As measured, CaF2 (Fm-3m) has a band gap of 12.6 eV. LDA predicts that alpha-CaF2 has a computed widest gap near the Fermi level of 7.271 eV and a computed gap between filled and empty levels of 7.271 eV.
HSE06 predicts that C substituting for P in Al4PAsSb2 in Amm2 (1 in 4) has a computed widest gap near the Fermi level of 0.781 eV and a computed gap between filled and empty levels of 0.000 eV.
N12 gives a neutral F interstitial in Na5HCl4 in I4/mmm (30-atom cell) a computed widest gap near the Fermi level of 4.441 eV and a computed gap between filled and empty levels of 0.000 eV.
HSE06 gives Fr2NaAsBr6 in Fm-3m, cubic a computed widest gap near the Fermi level of 3.297 eV and a computed gap between filled and empty levels of 3.297 eV.
HSE06 predicts that In5Al2As7 in I-4m2 has a computed widest gap near the Fermi level of 0.944 eV and a computed gap between filled and empty levels of 0.944 eV.
Experiment gives undoped InGaO3 (β-Ga2O3 type, C2/m) a band gap of 3.3 eV (approximate). DD-r²SCANH gives O-site Se (4-fold site) in hexagonal InGaO3 (1 in 18) a computed widest gap near the Fermi level of 3.264 eV and a computed gap between filled and empty levels of 3.264 eV.
HSE06 predicts that Te-site As in CdGa2Se2Te2 in C2, monoclinic (1 in 10) has a computed widest gap near the Fermi level of 1.150 eV, a computed gap between filled and empty levels of 1.150 eV, a net spin moment of the cell of 1 μB and a largest spin moment on one atom of 0.427 μB.
HSE06+D3(BJ) predicts that InGa3TeSe3 in P1 has a computed widest gap near the Fermi level of 1.185 eV and a computed gap between filled and empty levels of 1.185 eV.
HSE06 predicts that Ge-site Al (site 5 of 6) in ordered Sn0.3125Ge0.375Si0.3125 in P1, triclinic (1 in 12) has a computed widest gap near the Fermi level of 0.222 eV and a computed gap between filled and empty levels of 0.000 eV.
SOGGA gives a neutral Co interstitial in CaCoF5 in C2/c, monoclinic (28-atom cell) (remark: not the ground state) a computed widest gap near the Fermi level of 0.610 eV and a computed gap between filled and empty levels of 0.018 eV.
DD-r²SCANH predicts that MgAl2O4 spinel in Fd-3m has a computed widest gap near the Fermi level of 9.291 eV and a computed gap between filled and empty levels of 9.291 eV.
TASK gives PbCd5Se6 in R3, rhombohedral a computed widest gap near the Fermi level of 1.718 eV and a computed gap between filled and empty levels of 1.718 eV.